Relaxed structures from a DFT study of interstitial O near the interface of orthorhombic Hf0.5Zr0.5O2(100) on amorphous SiO2

They can include metastable forms and reference structures, such as a clean host or a free molecule. Learned potentials proposed many of the starting structures, and made any amorphous part.

A periodic cell (Hf25O175Si37Zr25, charge +1, net moment 1 μB), relaxed in r2SCAN:
262
Lattice="11.3069 0 0 0.0483 11.343 0 0 0 25.8547" pbc="T T T"
O 2.841 5.986 0.025
O 11.164 10.262 0.029
O 6.734 1.08 0.15
O 0.357 6.765 0.247
O 4.699 7.79 0.229
O 9.306 1.877 0.255
O 7.164 8.815 0.274
O 2.436 10.83 0.298
O 4.878 4.177 0.394
Zr 9.106 4.12 0.923
Zr 2.423 1.847 0.976
Hf 1.073 4.969 0.961
Zr 4.608 5.923 1.24
Zr 11.318 8.579 1.16
Hf 5.903 2.812 1.334
Zr 6.86 10.728 1.273
Hf 10.472 0.611 1.426
Hf 8.231 7.403 1.358
Hf 3.641 9.535 1.35
O 1.95 8.435 1.73
O 8.808 10.735 1.709
O 4.264 1.595 1.79
O 10.911 3.693 1.827
O 6.555 6.244 1.804
O 7.684 3.34 2.403
O 0.951 1.086 2.468
O 2.018 3.417 2.456
O 9.918 7.936 2.52
O 5.369 10.13 2.475
O 3.173 5.603 2.576
O 8.872 5.632 2.557
O 6.506 1.056 2.732
O 4.179 7.954 2.738
O 11.053 10.233 2.669
O 0.689 6.172 2.887
O 5.286 4.035 3.001
O 7.506 8.668 2.969
O 3.036 10.736 3.004
O 9.791 1.623 3.093
Zr 0.258 2.867 3.63
Zr 7.051 5.133 3.631
Zr 2.418 7.334 3.619
Zr 4.674 0.58 3.685
Zr 9.277 9.703 3.711
Hf 7.969 1.84 4.014
Hf 3.432 4.103 3.995
Hf 10.292 6.322 3.999
Hf 5.696 8.596 4.016
Hf 1.243 10.911 3.996
O 3.496 2.015 4.448
O 1.262 8.813 4.445
O 10.334 4.263 4.496
O 5.84 6.542 4.468
O 8.093 11.116 4.507
O 0.504 1.303 5.037
O 7.3 3.582 5.045
O 9.582 8.108 5.038
O 5.069 10.362 5.049
O 2.767 5.833 5.078
O 1.684 3.576 5.23
O 8.479 5.848 5.209
O 6.169 1.321 5.309
O 3.967 8.095 5.3
O 10.74 10.399 5.259
O 9.169 2.032 5.749
O 4.678 4.268 5.705
O 0.207 6.544 5.68
O 6.984 8.836 5.689
O 2.485 11.101 5.697
Zr 2.31 1.826 6.301
Zr 9.105 4.105 6.304
Zr 4.579 6.357 6.303
Zr 0.083 8.645 6.272
Zr 6.861 10.92 6.305
Hf 10.369 0.651 6.624
Hf 8.135 7.436 6.602
Hf 3.658 9.698 6.628
Hf 5.854 2.91 6.669
Hf 1.361 5.153 6.656
O 6.438 6.25 7.105
O 1.927 8.576 7.115
O 4.144 1.752 7.176
O 10.954 3.994 7.154
O 8.691 10.846 7.16
O 0.833 1.146 7.605
O 9.906 7.971 7.632
O 7.624 3.456 7.716
O 3.138 5.68 7.681
O 5.418 10.249 7.667
O 8.788 5.708 7.843
O 11.042 10.237 7.828
O 1.994 3.413 7.945
O 4.275 8.002 7.886
O 6.534 1.181 7.967
O 0.749 6.285 8.333
O 7.522 8.569 8.332
O 9.768 1.774 8.413
O 5.231 3.975 8.416
O 3.066 10.837 8.376
Zr 6.945 5.244 8.93
Zr 2.505 7.451 8.897
Zr 9.219 9.759 8.899
Zr 4.753 0.661 8.978
Zr 0.18 2.907 8.967
Hf 10.215 6.446 9.192
Hf 1.22 10.846 9.159
Hf 5.707 8.722 9.304
Hf 7.935 1.95 9.359
Hf 3.422 4.055 9.372
O 5.692 6.625 9.687
O 1.206 8.789 9.65
O 10.314 4.383 9.821
O 3.523 1.985 9.993
O 8.274 11.297 9.951
O 0.621 1.235 10.125
O 9.609 8.18 10.238
O 2.724 5.844 10.264
O 5.157 10.484 10.259
O 7.301 3.725 10.415
O 8.411 6.005 10.405
O 10.71 10.407 10.367
O 6.188 1.479 10.64
O 3.894 8.225 10.562
O 1.603 3.565 10.652
O 7.028 8.976 10.946
O 11.307 6.57 11.029
O 9.174 2.234 11.133
O 4.661 4.315 11.06
O 2.253 10.855 11.134
Zr 2.174 1.574 11.542
Zr 9.044 4.307 11.504
Zr 4.451 6.425 11.472
Zr 0.135 8.696 11.465
Hf 10.016 0.448 11.675
Zr 6.745 10.982 11.696
Hf 1.222 5.29 11.881
Hf 8.242 7.59 11.853
Hf 5.901 3.062 12.134
O 6.388 6.416 12.163
O 1.829 8.239 12.297
Hf 3.349 9.524 12.331
O 10.862 4.012 12.541
O 0.273 1.512 12.636
O 8.477 11.15 12.587
O 2.998 5.832 12.856
O 9.883 8.24 12.902
O 10.993 10.372 12.948
O 3.471 1.007 12.983
O 8.784 5.841 12.998
O 5.169 10.396 13.09
O 6.076 1.284 13.165
O 7.457 3.834 13.227
O 4.614 7.766 13.209
O 1.888 3.295 13.321
Si 0.271 2.895 13.455
O 7.292 8.329 13.542
O 4.536 3.456 13.593
Si 6.112 7.273 13.587
Si 4.787 0.5 13.802
O 0.79 5.876 13.801
Si 10.331 9.345 14.034
Si 7.82 5.176 14.149
O 2.697 9.89 14.187
Si 3.173 3.538 14.418
Si 2.269 6.153 14.351
O 6.504 6.051 14.625
O 0.296 8.772 14.833
O 10.994 2.685 14.9
O 9.204 9.727 15.133
O 2.893 4.918 15.205
O 2.521 7.476 15.215
Si 1.865 8.964 15.206
O 4.723 0.607 15.428
O 2.904 2.387 15.523
O 8.718 4.963 15.47
O 0.374 0.335 16.053
Si 11.041 1.797 16.252
O 9.485 7.426 16.276
Si 4.125 1.789 16.395
O 5.216 2.997 16.545
Si 9.432 5.854 16.636
Si 9.191 8.994 16.602
O 9.511 1.571 16.694
O 1.778 9.575 16.725
O 10.898 5.218 16.948
Si 0.533 10.5 17.192
O 0.519 2.715 17.326
O 7.787 9.142 17.445
O 10.438 9.679 17.408
O 7.612 2.997 17.605
Si 6.096 3.474 17.816
O 3.631 1.414 17.901
Si 8.679 1.893 18.027
Si 11.322 4.074 18.019
O 8.633 5.742 18.01
O 6.112 5.068 18.083
O 8.018 0.561 18.64
O 0.811 11.287 18.58
O 9.939 3.783 18.892
Si 7.326 5.782 18.915
Si 7.062 8.88 18.904
O 1.154 4.592 19.012
O 5.534 2.698 19.112
O 9.716 2.381 19.237
O 7.09 7.321 19.227
O 5.483 9.212 19.232
Si 4.189 1.848 19.381
O 1.575 7.085 19.703
O 7.892 9.712 20.022
Si 0.292 10.971 20.077
Si 8.461 11.215 20.06
O 4.584 0.522 20.185
Si 1.384 5.575 20.248
O 7.518 5.034 20.33
O 0.581 9.418 20.332
O 10.036 11.189 20.255
O 3.277 2.71 20.432
O 3.16 8.989 20.608
Si 1.687 8.342 20.715
Si 4.779 8.951 20.688
O 2.725 5.17 21.029
O 0.992 0.565 21.144
O 7.812 0.768 21.24
O 5.15 4.352 21.245
O 0.187 5.592 21.37
O 5.219 7.541 21.361
Si 3.629 3.927 21.478
Si 6.679 4.625 21.64
Si 4.679 0.237 21.78
O 5.24 10.055 21.796
O 7.353 3.277 22.207
O 1.252 7.827 22.211
Si 7.222 1.687 22.398
O 3.246 0.38 22.459
Si 1.679 0.689 22.581
O 5.669 1.258 22.554
O 6.623 5.825 22.747
Si 0.462 6.471 22.711
Si 5.511 7 22.852
O 3.451 3.641 23.073
O 1.416 2.16 23.206
O 4.137 6.469 23.536
O 10.445 6.671 23.612
O 1.588 5.777 23.657
O 1.159 10.939 23.654
O 8.068 1.385 23.756
O 6.059 8.199 23.813
Si 2.552 2.848 24.166
Si 2.773 6.603 24.387
O 2.358 8.19 24.683
O 3.339 1.726 25.011
Si 10.203 6.423 25.22
Si 1.11 11.091 25.245
Si 7.927 1.906 25.254
Si 5.757 8.722 25.292
O 1.903 3.569 25.536
O 10.688 4.775 25.517
O 7.433 3.41 25.613
O 5.17 10.182 25.711
O 0.606 1.216 25.802
O 8.647 5.895 25.781
O 9.695 7.979 25.804

A periodic cell (Hf25O175Si37Zr25, charge -1, net moment 1 μB), relaxed in r2SCAN:
262
Lattice="11.3069 0 0 0.0483 11.343 0 0 0 25.8547" pbc="T T T"
O 2.878 6.034 0.083
O 11.165 10.291 0.051
O 6.697 1.101 0.17
O 4.956 7.684 0.233
O 9.277 1.884 0.266
O 0.367 6.799 0.261
O 7.277 8.865 0.281
O 2.432 10.937 0.32
O 4.865 4.137 0.397
Zr 2.41 1.859 0.938
Zr 9.114 4.124 0.938
Hf 1.112 5.009 0.954
Hf 3.547 9.308 1.001
Zr 11.281 8.605 1.173
Zr 4.622 5.868 1.265
Zr 6.815 10.721 1.264
Hf 10.444 0.623 1.437
Hf 5.893 2.798 1.356
Hf 8.228 7.392 1.38
O 8.776 10.756 1.747
O 4.237 1.611 1.781
O 10.919 3.698 1.826
O 6.586 6.194 1.835
O 1.861 8.459 1.84
O 7.671 3.331 2.427
O 5.304 10.092 2.386
O 0.916 1.093 2.466
O 2.016 3.405 2.458
O 9.897 7.933 2.54
O 3.148 5.587 2.601
O 8.888 5.612 2.577
O 4.151 7.917 2.64
O 6.465 1.034 2.749
O 11.019 10.239 2.684
O 0.676 6.16 2.913
O 5.266 4.052 3.003
O 7.477 8.659 2.972
O 2.991 10.743 3.019
O 9.767 1.638 3.106
Zr 4.573 0.519 3.615
Zr 0.248 2.86 3.617
Zr 7.046 5.128 3.64
Zr 2.414 7.348 3.602
Zr 9.25 9.702 3.715
Hf 5.638 8.6 3.946
Hf 7.929 1.826 4.019
Hf 3.411 4.093 4.002
Hf 10.291 6.312 4.011
Hf 1.238 10.896 3.976
O 3.484 2.005 4.458
O 10.323 4.255 4.514
O 5.802 6.539 4.453
O 1.23 8.801 4.481
O 8.078 11.11 4.519
O 0.492 1.292 5.038
O 9.562 8.097 5.048
O 5.056 10.346 5.02
O 7.28 3.57 5.058
O 2.744 5.825 5.094
O 1.667 3.567 5.24
O 8.456 5.839 5.216
O 6.17 1.307 5.339
O 3.928 8.095 5.251
O 10.702 10.391 5.272
O 4.666 4.262 5.714
O 0.177 6.529 5.712
O 6.949 8.816 5.667
O 2.466 11.093 5.71
O 9.154 2.025 5.759
Zr 2.296 1.814 6.292
Zr 9.096 4.093 6.302
Zr 4.562 6.355 6.277
Zr 0.064 8.64 6.272
Zr 6.841 10.899 6.289
Hf 10.357 0.642 6.615
Hf 8.109 7.434 6.589
Hf 3.64 9.688 6.608
Hf 5.844 2.892 6.664
Hf 1.352 5.144 6.659
O 6.419 6.234 7.101
O 1.917 8.564 7.121
O 4.124 1.748 7.186
O 10.938 3.984 7.169
O 8.672 10.84 7.165
O 0.818 1.138 7.609
O 9.881 7.962 7.638
O 5.391 10.243 7.65
O 7.613 3.442 7.723
O 3.13 5.67 7.685
O 8.769 5.698 7.849
O 11.029 10.228 7.832
O 4.268 7.989 7.86
O 6.517 1.171 7.983
O 1.977 3.405 7.958
O 0.738 6.276 8.346
O 7.501 8.57 8.32
O 9.756 1.762 8.427
O 5.223 3.959 8.425
O 3.05 10.822 8.377
Zr 6.93 5.229 8.926
Zr 2.495 7.443 8.888
Zr 9.205 9.752 8.892
Zr 4.734 0.654 8.972
Zr 0.166 2.894 8.972
Hf 10.198 6.435 9.189
Hf 1.208 10.839 9.158
Hf 5.691 8.713 9.289
Hf 7.92 1.941 9.359
Hf 3.413 4.043 9.371
O 5.682 6.619 9.68
O 1.191 8.779 9.65
O 10.306 4.369 9.833
O 3.513 1.974 10
O 8.257 11.286 9.952
O 0.618 1.225 10.129
O 9.594 8.169 10.235
O 5.155 10.473 10.241
O 2.71 5.832 10.261
O 7.297 3.715 10.422
O 8.402 5.989 10.414
O 10.695 10.401 10.368
O 3.88 8.213 10.546
O 6.177 1.47 10.643
O 1.604 3.552 10.68
O 7.016 8.959 10.936
O 11.285 6.556 11.034
O 9.16 2.221 11.15
O 4.661 4.309 11.05
O 2.245 10.844 11.14
Zr 9.038 4.295 11.522
Zr 4.436 6.409 11.463
Zr 0.116 8.684 11.461
Zr 2.167 1.565 11.559
Hf 10.009 0.436 11.687
Zr 6.737 10.971 11.682
Hf 1.205 5.281 11.888
Hf 8.226 7.574 11.851
Hf 5.902 3.054 12.136
O 6.373 6.399 12.155
O 1.814 8.211 12.281
Hf 3.328 9.502 12.328
O 10.865 3.995 12.549
O 0.273 1.501 12.632
O 8.465 11.131 12.583
O 2.986 5.818 12.852
O 9.868 8.22 12.892
O 10.977 10.348 12.948
O 3.469 1 12.994
O 8.768 5.827 13.019
O 5.156 10.374 13.058
O 6.064 1.267 13.163
O 7.452 3.822 13.241
O 4.598 7.75 13.197
O 1.88 3.256 13.389
Si 0.253 2.872 13.483
O 7.27 8.313 13.532
O 4.543 3.482 13.569
Si 6.094 7.254 13.579
Si 4.784 0.466 13.798
O 0.786 5.861 13.808
Si 10.315 9.317 14.037
Si 7.806 5.163 14.179
O 2.676 9.866 14.174
Si 3.204 3.536 14.437
Si 2.265 6.143 14.355
O 6.474 6.037 14.618
O 0.285 8.732 14.816
O 10.886 2.63 14.88
O 9.172 9.675 15.116
O 2.912 4.923 15.206
O 2.515 7.471 15.212
Si 1.845 8.956 15.214
O 4.736 0.504 15.42
O 8.667 4.969 15.521
O 3.079 2.406 15.563
O 0.435 0.322 15.915
Si 11.133 1.787 16.266
Si 4.264 1.723 16.421
O 9.426 7.406 16.359
O 5.504 2.756 16.607
Si 9.157 8.996 16.617
Si 9.433 5.822 16.699
O 1.754 9.577 16.719
O 9.72 1.507 16.94
O 10.907 5.188 16.916
O 0.734 2.806 17.147
Si 0.511 10.548 17.138
O 7.739 9.186 17.428
O 10.432 9.692 17.354
O 3.67 1.388 17.897
Si 6.302 3.259 17.941
O 7.823 2.864 17.972
Si 0.017 4.008 17.98
O 6.2 4.878 18.096
O 8.72 5.637 18.117
O 0.644 0.143 18.429
Si 9.138 1.95 18.415
O 10.038 3.393 18.714
O 8.199 0.58 18.795
Si 7.338 5.705 18.915
Si 6.964 8.837 18.853
O 6.995 7.253 19.008
O 1.017 4.604 19.081
O 5.566 2.577 19.208
O 5.379 9.123 19.223
Si 4.17 1.808 19.402
O 10.219 1.451 19.689
O 1.376 7.133 19.685
O 7.727 9.636 20.023
O 0.929 9.74 20.018
Si 0.158 11.218 19.967
Si 8.48 11.065 20.131
O 4.451 0.448 20.194
Si 1.313 5.627 20.267
O 3.252 2.725 20.405
O 7.51 5.117 20.408
O 10.006 10.633 20.421
Si 1.581 8.454 20.62
O 3.175 8.699 20.737
Si 4.768 8.837 20.721
O 2.74 5.245 20.917
O 0.878 0.679 21.154
O 5.124 4.353 21.212
O 7.863 0.582 21.374
Si 3.587 3.98 21.415
O 5.393 7.487 21.383
O 0.26 5.62 21.52
Si 6.645 4.58 21.654
Si 4.596 0.17 21.783
O 5.16 9.991 21.812
O 7.31 3.18 22.104
O 0.863 8.113 22.054
Si 7.189 1.597 22.386
O 3.169 0.368 22.464
O 5.626 1.187 22.518
Si 1.603 0.722 22.561
Si 0.429 6.702 22.728
O 6.567 5.686 22.853
Si 5.58 6.978 22.902
O 3.364 3.742 23.02
O 1.39 2.191 23.219
O 4.169 6.687 23.638
O 10.396 6.711 23.638
O 1.646 6.327 23.722
O 1.091 10.983 23.658
O 8.008 1.399 23.783
O 6.295 8.147 23.797
Si 2.535 2.905 24.135
Si 2.859 6.973 24.582
O 3.347 1.799 24.982
O 2.71 8.501 25.106
Si 10.205 6.437 25.235
Si 5.917 8.682 25.249
Si 1.094 11.132 25.243
Si 7.892 1.924 25.271
O 1.885 3.619 25.509
O 10.699 4.802 25.534
O 7.422 3.431 25.641
O 5.236 10.116 25.594
O 0.571 1.254 25.802
O 8.648 5.897 25.802
O 9.689 7.981 25.83

A periodic cell (Hf25O175Si37Zr25), relaxed in r2SCAN:
262
Lattice="11.3069 0 0 0.0483 11.343 0 0 0 25.8547" pbc="T T T"
O 11.169 10.253 0.037
O 2.895 5.984 0.13
O 6.722 1.053 0.155
O 4.967 7.636 0.23
O 9.3 1.848 0.259
O 0.376 6.766 0.274
O 7.284 8.834 0.257
O 2.434 10.881 0.348
O 4.893 4.106 0.385
Zr 9.12 4.096 0.93
Zr 2.41 1.817 0.971
Hf 1.112 4.972 0.967
Hf 3.557 9.261 1.016
Zr 11.291 8.578 1.177
Hf 5.91 2.761 1.347
Zr 4.644 5.819 1.292
Zr 6.824 10.681 1.274
Hf 10.452 0.592 1.439
Hf 8.237 7.369 1.374
O 8.788 10.727 1.745
O 4.249 1.589 1.783
O 10.92 3.668 1.825
O 6.604 6.174 1.838
O 1.866 8.425 1.851
O 7.679 3.305 2.416
O 5.305 10.068 2.394
O 0.921 1.07 2.468
O 2.02 3.382 2.462
O 9.902 7.91 2.539
O 3.165 5.563 2.629
O 8.9 5.588 2.57
O 4.159 7.892 2.646
O 6.477 1.007 2.744
O 11.031 10.213 2.684
O 0.685 6.125 2.917
O 5.274 4.036 2.988
O 7.479 8.651 2.956
O 2.998 10.728 3.03
O 9.774 1.609 3.105
Zr 4.584 0.497 3.62
Zr 0.249 2.84 3.623
Zr 7.058 5.106 3.64
Zr 2.42 7.322 3.61
Zr 9.257 9.683 3.715
Hf 7.938 1.803 4.019
Hf 3.42 4.07 4.015
Hf 10.296 6.291 4.01
Hf 5.646 8.579 3.951
Hf 1.245 10.873 3.984
O 3.493 1.983 4.463
O 10.325 4.233 4.514
O 5.812 6.518 4.454
O 1.237 8.78 4.487
O 8.084 11.089 4.521
O 0.497 1.273 5.041
O 9.566 8.079 5.047
O 5.059 10.327 5.028
O 7.286 3.549 5.054
O 2.748 5.806 5.111
O 1.672 3.549 5.242
O 8.46 5.822 5.214
O 6.176 1.288 5.342
O 3.935 8.076 5.257
O 10.705 10.373 5.275
O 4.677 4.246 5.716
O 0.179 6.512 5.713
O 6.957 8.802 5.666
O 2.466 11.075 5.721
O 9.16 2.009 5.758
Zr 2.3 1.796 6.295
Zr 9.099 4.076 6.302
Zr 4.566 6.34 6.282
Zr 0.069 8.623 6.272
Zr 6.845 10.881 6.291
Hf 10.361 0.627 6.616
Hf 8.116 7.42 6.589
Hf 3.645 9.673 6.614
Hf 5.849 2.874 6.667
Hf 1.357 5.13 6.662
O 6.422 6.228 7.105
O 1.921 8.549 7.127
O 4.128 1.735 7.19
O 10.943 3.97 7.167
O 8.673 10.832 7.171
O 0.818 1.128 7.616
O 9.882 7.955 7.641
O 7.613 3.433 7.724
O 3.137 5.657 7.697
O 5.394 10.232 7.66
O 8.774 5.688 7.844
O 11.032 10.216 7.835
O 4.271 7.979 7.871
O 6.516 1.16 7.994
O 1.983 3.394 7.956
O 0.743 6.268 8.347
O 7.503 8.562 8.326
O 9.754 1.755 8.428
O 5.225 3.951 8.431
O 3.053 10.812 8.382
Zr 6.93 5.225 8.921
Zr 2.497 7.435 8.89
Zr 9.205 9.747 8.893
Zr 4.732 0.644 8.977
Zr 0.165 2.889 8.966
Hf 10.2 6.433 9.184
Hf 1.208 10.834 9.158
Hf 5.693 8.709 9.296
Hf 7.919 1.935 9.361
Hf 3.414 4.044 9.367
O 5.681 6.612 9.692
O 1.201 8.776 9.659
O 10.3 4.37 9.823
O 3.51 1.972 10
O 8.266 11.285 9.968
O 0.608 1.219 10.139
O 9.597 8.166 10.24
O 2.716 5.832 10.273
O 5.153 10.469 10.259
O 7.288 3.714 10.425
O 8.397 5.994 10.403
O 10.698 10.393 10.37
O 3.883 8.212 10.565
O 6.177 1.467 10.662
O 1.59 3.554 10.66
O 7.016 8.962 10.946
O 11.293 6.56 11.031
O 9.163 2.226 11.145
O 4.648 4.301 11.073
O 2.251 10.847 11.144
Zr 2.163 1.57 11.544
Zr 9.036 4.298 11.499
Zr 4.446 6.41 11.473
Zr 0.121 8.683 11.46
Hf 10.004 0.44 11.674
Zr 6.736 10.972 11.698
Hf 8.232 7.579 11.845
Hf 1.217 5.286 11.879
Hf 5.897 3.055 12.143
O 6.382 6.398 12.17
O 1.813 8.231 12.308
Hf 3.337 9.509 12.324
O 10.856 4.013 12.536
O 8.468 11.142 12.596
O 0.258 1.509 12.652
O 2.987 5.834 12.864
O 9.87 8.232 12.902
O 10.982 10.365 12.947
O 3.461 1.024 12.992
O 8.782 5.834 12.995
O 5.147 10.395 13.089
O 6.068 1.278 13.184
O 7.457 3.825 13.244
O 4.61 7.752 13.217
O 1.88 3.299 13.326
Si 0.263 2.901 13.454
O 7.283 8.322 13.539
O 4.535 3.463 13.611
Si 6.109 7.26 13.59
Si 4.77 0.498 13.805
O 0.777 5.876 13.804
Si 10.314 9.341 14.029
Si 7.829 5.171 14.154
O 2.684 9.888 14.186
Si 3.165 3.545 14.422
Si 2.254 6.16 14.355
O 6.514 6.047 14.636
O 0.276 8.779 14.843
O 10.984 2.73 14.906
O 9.18 9.716 15.127
O 2.881 4.926 15.21
O 2.495 7.483 15.228
Si 1.846 8.977 15.209
O 4.698 0.598 15.434
O 2.892 2.396 15.532
O 8.742 4.974 15.472
O 0.364 0.371 16.007
Si 11.042 1.834 16.25
O 9.491 7.434 16.312
Si 4.105 1.782 16.401
O 5.206 2.98 16.56
Si 9.181 9.005 16.605
O 9.518 1.592 16.704
Si 9.435 5.859 16.655
O 1.755 9.614 16.722
O 10.903 5.242 17.003
Si 0.51 10.554 17.167
O 0.52 2.745 17.331
O 7.775 9.14 17.449
O 10.418 9.727 17.392
O 7.599 2.967 17.627
Si 6.082 3.443 17.837
O 3.606 1.401 17.906
Si 8.685 1.881 18.044
O 8.607 5.717 18.008
Si 11.314 4.082 18.063
O 6.094 5.035 18.115
O 0.693 0.075 18.523
O 8.053 0.531 18.646
O 9.907 3.774 18.893
Si 7.314 5.759 18.931
Si 7.062 8.864 18.912
O 5.522 2.65 19.12
O 1.114 4.557 19.11
O 7.087 7.303 19.222
O 5.487 9.195 19.249
O 9.713 2.372 19.26
Si 4.165 1.82 19.393
O 1.568 7.051 19.712
O 7.91 9.684 20.025
Si 0.305 10.997 20.024
O 0.648 9.438 20.071
Si 8.481 11.186 20.073
O 4.551 0.488 20.19
O 7.519 5.025 20.349
Si 1.415 5.563 20.318
O 10.053 11.161 20.298
O 3.259 2.689 20.442
O 3.167 8.951 20.609
Si 1.664 8.363 20.651
Si 4.782 8.917 20.707
O 2.813 5.186 21.001
O 1.027 0.512 21.137
O 7.815 0.737 21.244
O 5.179 4.251 21.252
O 5.238 7.512 21.376
Si 3.642 3.906 21.485
O 0.31 5.589 21.519
Si 6.689 4.585 21.66
Si 4.676 0.211 21.788
O 5.243 10.031 21.804
O 1.086 8.004 22.129
O 7.396 3.245 22.209
Si 7.231 1.658 22.405
O 3.253 0.357 22.479
O 5.67 1.247 22.536
Si 1.686 0.667 22.59
O 6.59 5.766 22.77
Si 0.505 6.619 22.774
Si 5.536 6.997 22.884
O 3.418 3.669 23.077
O 1.419 2.149 23.185
O 10.447 6.695 23.636
O 4.168 6.62 23.65
O 1.157 10.933 23.667
O 8.059 1.343 23.767
O 1.672 6.18 23.791
O 6.24 8.174 23.766
Si 2.54 2.847 24.166
Si 2.873 6.902 24.623
O 3.326 1.718 24.997
O 2.709 8.438 25.111
Si 10.221 6.409 25.238
Si 7.92 1.875 25.264
Si 5.908 8.656 25.252
Si 1.114 11.088 25.259
O 1.891 3.569 25.522
O 10.71 4.772 25.526
O 7.443 3.384 25.617
O 5.225 10.083 25.613
O 0.586 1.212 25.798
O 8.66 5.87 25.791
O 9.703 7.952 25.823
